When Ni_Zn in ZnBeSi2N4 (I-4, #82) is calculated with r2SCAN with HSE06 band edges, the emission width at 300 K (electron capture at charge +1) is 0.52 eV.
We ran HSE on La_Zr-La_Zr in baddeleyite (zirconia) (remark: the host may rearrange around La_Zr–La_Zr(0)) and found that its metastable transition level above valence band (+1/0) is 0.19 eV, its metastable transition level below conduction band (+1/0) is 5.01 eV, its metastable transition level above valence band (0/-1) is 1.45 eV and its metastable transition level below conduction band (0/-1) is 3.75 eV.
We ran r2SCAN+rVV10 with HSE06 band edges on V_O in C15H12Br2N2O3 (Cc, #9) (site 4a at 0.46 0.21 0.63, in equilibrium with the phases into which the crystal would decompose) (remark: Its formation energy is below zero at every Fermi level, so either the crystal takes up this defect in bulk, or a competing phase that would limit it isn't listed) and found that its formation energy with Fermi level at valence band top (charge 0) is -0.31 eV.
When a self-trapped hole in RbMgAsI6 (P312) is calculated with r2SCAN+rVV10, the trapping energy is 0.43 eV, the level above valence band is 1.73 eV and the distortion energy is 1.30 eV.
When interstitial F (F_i) diffusion in cubic perovskite RbHgF3 (Pm-3m, #221) (ion charge: -1, path: the easiest that leads in all three directions) is calculated with r2SCAN on a learned potential's paths, the migration barrier in all three directions is 0.25 eV.
We ran r²SCAN on the (10-10) Ba2InRuO6 surface (P-3m1, #164) (terminated by BaO (out of Ba2InRuO) over 2 O, BaInRu (out of Ba2InRuO) and O, from the bulk band edges) and found that its ionization energy is 3.77 eV.
When copper dissolved at low concentration in Sc3Mg2In (P-3m1, #164) is calculated with r²SCAN (remark: it replaces Mg; with a chemical potential of -0.01 eV for the replaced atom), the heat of solution from its element is -0.09 eV.
When N on O's site next to a vacancy of Al in rhombohedral LaAlO3 (R-3c) is calculated with PBE0 (remark: N_O–v_Al(+5) may not be converged; the host may rearrange around v_Al(+2); a lower state of v_Al(+2) may be missing), the binding energy (positive if they attract) (N_O(+3) + v_Al(+2) → N_O–v_Al(+5)) is 7.20 eV.
When I on Se's site in Rb4Th2(P2Se6)3 (P-1) (site 2i at 0.27 0.03 0.98) is calculated with r2SCAN+rVV10 with HSE06 band edges (remark: further charges may be stable), the emission width at 300 K (hole capture at charge -1) is 0.39 eV.
When Sr_Li in LiSr2(CN2)Br3 (Fd-3m, #227) (in the growth that favours it most) is calculated with r2SCAN with HSE06 band edges (remark: further charges may be stable), the formation energy with Fermi level in mid gap is -0.65 eV.
When neutral V_Mg in MgCd4S5 (I-4, #82) (Mg-rich) is calculated with r2SCAN+rVV10, the change of net moment is 0.0 μB.
When C_N-C_N in sinoite (disilicon dinitride oxide) is calculated with r²SCAN, the metastable transition level above valence band (+2/+1) is -0.23 eV and the metastable transition level above valence band (+1/0) is -0.12 eV.